First-principles data

crystal  space group  method  bulk modulus K [GPa]
Ga2Y3SiGe  Cm  HSE  80